Simulation summary

Compound	Space group	Case	Method	Remark	Result
WGeO4	Pnna	(010) in-plane biaxial strain of +1%	mBJ	doubtful	hole mass (harmonic mean over directions) 3.958 m_e
ordered Hf0.25Ti0.75O2	C2/m	ε_biax = +2% in the (100) plane, all other strains zero	GFN1-xTB (tight binding)	-	hole mass (harmonic mean over directions) 0.811 m_e; energy relative to the unstrained cell 7.643 meV/atom; mean in-plane stress, positive in tension 6.076 GPa
ZnCdSb2O7	Imma	-	PBE	-	hole mass (harmonic mean over directions) 3.027 m_e
ordered Si2.5Ge0.5N4	Pm	-1.2% uniaxial deformation along [010]	GFN1-xTB (tight binding)	-	hole mass (harmonic mean over directions) 1.867 m_e; energy relative to the unstrained cell 1.657 meV/atom; uniaxial stress, positive in tension -3.840 GPa
ordered Hf0.2Zr0.8O2	I4/m	(001) in-plane biaxial strain of +1.5%	PBEsol	-	hole mass (harmonic mean over directions) 0.694 m_e; energy relative to the unstrained cell 8.724 meV/atom; mean in-plane stress, positive in tension 8.880 GPa
ordered ScGa0.5Al0.5O3	Cm	at 5 gigapascals	PBE	doubtful	hole mass (harmonic mean over directions) 5.229 m_e
Sr3Hf2SnO9	P-3m1	(0001) in-plane biaxial strain of -1.6%	WC	-	hole mass (harmonic mean over directions) 1.173 m_e
SrHfS3	P3m1	-	PBEsol	-	hole mass (harmonic mean over directions) 0.635 m_e; shear modulus (Hill average) 23.99 GPa; Young's modulus (Hill average) 64.61 GPa; elastic constant C11 114.2 GPa; elastic constant C12 78.74 GPa
fergusonite yttrium niobate	C2/c	+2.25% uniaxial deformation along [001]	vdW-DF	doubtful: this method may have relaxed the cell to another structure than the given one	hole mass (harmonic mean over directions) 2.019 m_e; energy relative to the unstrained cell 0.222 meV/atom; uniaxial stress, positive in tension 0.890 GPa
SiO2	P213	-1.2% uniaxial strain along [110]	PBEsol	doubtful	hole mass (harmonic mean over directions) 2.574 m_e
ZrGeO4 (zirconium germanate)	P-4m2	at 6 gigapascals	PBEsol	doubtful	hole mass (harmonic mean over directions) 1.458 m_e
SnSrTi2O6	Fm-3m	-	PBE	doubtful	hole mass (harmonic mean over directions) 0.692 m_e
SbInSe2Te	R3m	-	r2SCAN+D3(BJ)-ATM	doubtful: the gap is so narrow that the bands may be inverted	hole mass (harmonic mean over directions) 0.277 m_e
RbCdGeAs2	P-1	-1.2% uniaxial deformation along [100]	PBE	doubtful	hole mass (harmonic mean over directions) 0.812 m_e
ordered Mg0.125Cd0.375Zn0.5O	Pm	-	PBEsol	doubtful: the gap is so narrow that the bands may be inverted	hole mass (harmonic mean over directions) 0.282 m_e
Pb3Ge5S3Se5	-	2D form	PBE	-	hole mass (harmonic mean over directions) 0.321 m_e
ordered Sn0.25Ge0.75Te	Cm	(001) in-plane biaxial strain of +2.4%	SCAN	-	hole mass (harmonic mean over directions) 0.117 m_e; energy relative to the unstrained cell 5.669 meV/atom; mean in-plane stress, positive in tension 1.327 GPa
orthorhombic magnesium silicon nitride	-	ε_biax = -3% in the (100) plane, all other strains zero	PBEsol	-	hole mass (harmonic mean over directions) 1.374 m_e; energy relative to the unstrained cell 27.64 meV/atom; mean in-plane stress, positive in tension -14.46 GPa
Hf2ZrS6	-	2D form	PBE	-	hole mass (harmonic mean over directions) 0.257 m_e
ThIn4C4	I4/m	-	r²SCAN	-	hole mass (harmonic mean over directions) 0.265 m_e; shear modulus (Hill average) 50.61 GPa; Young's modulus (Hill average) 133.9 GPa; elastic constant C11 209.6 GPa; elastic constant C12 103.9 GPa
KSrCO3F	P-6m2	+0.75% uniaxial deformation along [0001]	r²SCAN	doubtful	hole mass (harmonic mean over directions) 1.980 m_e
ordered W0.5Mo0.5Te2	P-6m2	-	LDA	doubtful	hole mass (harmonic mean over directions) 1.443 m_e
Ti2Si3C5	R3m	+2.4% biaxial strain in the (0001) plane, other dimensions held	rSCAN	-	hole mass (harmonic mean over directions) 2.113 m_e
NaMg4LaSb4	P2/m	at the lattice parameters of NaMg4LaBi4	r²SCAN	-	hole mass (harmonic mean over directions) 0.271 m_e
MgZn2O3	P3m1	-	PBEsol	-	hole mass (harmonic mean over directions) 0.778 m_e; shear modulus (Hill average) 42.13 GPa; Young's modulus (Hill average) 114.5 GPa; elastic constant C11 199.5 GPa; elastic constant C12 115.9 GPa
ordered Mo0.5W0.5O3	P4/mmm	-	PW91	doubtful: the gap is so narrow that the bands may be inverted	hole mass (harmonic mean over directions) 1.923 m_e
Mg4ZrN4	P-43m	(001) in-plane biaxial strain of +0.5%	TPSS	-	hole mass (harmonic mean over directions) 1.226 m_e
ordered KCl0.5Br0.5	P4/mmm	-	PBE+D3	-	hole mass (harmonic mean over directions) 1.545 m_e
perovskite mercury titanate	R-3c	uniaxially strained by +2% along [1-100], zero transverse strain	PBE	-	hole mass (harmonic mean over directions) 4.019 m_e
ordered In0.5Ga0.5AlO3	Cm	-	LDA	-	hole mass (harmonic mean over directions) 4.746 m_e
ordered ScIn0.5Ga0.5O3	P-3m1	-	PBE	-	hole mass (harmonic mean over directions) 0.687 m_e
ordered InSe0.5S0.5	P-6m2	-	LDA	-	hole mass (harmonic mean over directions) 0.121 m_e